Computed values

crystal, symmetry, theory, atomic volume [Å^3/atom]
tetragonal ZnSnBi2, #122, HISS, 34.1